DFT results

Task: estimate the SevenNet-0+D3(BJ) (machine-learned potential) result for SrMg₅P₄ [P3̄m1] (remark: without LO-TO splitting).
Answer: highest optical phonon frequency at Γ 308 cm^-1

Q: What does DFT-HSE06 give for ordered AgZnAl₀.₅Ga₀.₅S₃ [P1] (remark: without LO-TO splitting)?
A: The highest optical phonon frequency at Γ is 474 cm^-1.

Q: What does DFT-r2SCAN give for Be₂Si₂Bi₃Sb [C2] (remark: without LO-TO splitting)?
A: The highest optical phonon frequency at Γ is 480 cm^-1.

Q: What does HISS give for ordered NaBa₀.₅Sr₀.₅As [P4̄m2] (remark: without LO-TO splitting)?
A: The highest optical phonon frequency at Γ is 182 cm^-1.

Task: estimate the DFT-r2SCAN result for Cd6TiO8 [Fm-3m] (remark: without LO-TO splitting).
Answer: highest optical phonon frequency at Γ 581 cm^-1

Task: estimate the PET-OMat-S (machine-learned potential) result for Sr₄GeSeI₂ [P2/m] (using the Sr₄GeTeI₂ cell parameters) (remark: without LO-TO splitting).
Answer: highest optical phonon frequency at Γ 155 cm^-1

Q: What does DFT-PBEsol give for ordered MgSe₀.₂Te₀.₈ [I4̄m2] (biaxially strained by -1% in the (001) plane) (remark: without LO-TO splitting)?
A: The highest optical phonon frequency at Γ is 294 cm^-1.

Q: What does r2SCAN+rVV10 give for Sn₂As₂Te₅ [P3̄m1] (biaxially strained by +1% in the (0001) plane) (remark: without LO-TO splitting)?
A: The highest optical phonon frequency at Γ is 176 cm^-1.

Task: estimate the DFT-PBEsol result for Au₃Zn₂Al [Cmmm] (remark: without LO-TO splitting).
Answer: highest optical phonon frequency at Γ 256 cm^-1

Q: What does CHGNet 0.3.0 (machine-learned potential) give for CsCl-type ruthenium aluminide (remark: without LO-TO splitting)?
A: The highest optical phonon frequency at Γ is 164 cm^-1.

Task: estimate the DFT-PBEsol result for YPdGa₆ [P4/mmm] (remark: without LO-TO splitting).
Answer: highest optical phonon frequency at Γ 278 cm^-1

Q: What does PET-OMat-S (machine-learned potential) give for LaNi2In2B [P4/mmm] (remark: without LO-TO splitting)?
A: The highest optical phonon frequency at Γ is 354 cm^-1.

Task: estimate the DFT-r2SCAN result for Pb2VO4 [I4/mmm] (on the lattice of Ba2VO4) (remark: without LO-TO splitting).
Answer: highest optical phonon frequency at Γ 573 cm^-1

Q: What does DFT-PBEsol give for CaCd2Zn2Te5 [R3m] (+1.5% uniaxial strain along [0001]) (remark: without LO-TO splitting)?
A: The highest optical phonon frequency at Γ is 227 cm^-1.

Q: What does PET-MAD-S 1.6 (machine-learned potential) give for ScCuSi [P6₃/mmc] (+1.6% biaxial strain in (0001), no Poisson relaxation) (remark: without LO-TO splitting)?
A: The highest optical phonon frequency at Γ is 339 cm^-1.

Task: estimate the DFT-r2SCAN result for Cu₂CdGeS₂Se₂ [Fmm2] (biaxially strained by -2.4% in the (001) plane) (remark: without LO-TO splitting).
Answer: highest optical phonon frequency at Γ 349 cm^-1